Calculated properties

hexagonal Ta$_5$MoN$_6$ [P$\bar{6}$m2], under biaxial strain of -1.2% in the (0001) plane by DFT (PBEsol) => computed band gap 0.00 eV